DFT results

compound & symmetry & system & theory & defect formation energy [eV] \\
\hline
PbCdSeTe & R3m & neutral Pb-on-Te antisite, 28-atom cell, from the pure elements & r²SCAN & 2.21 \\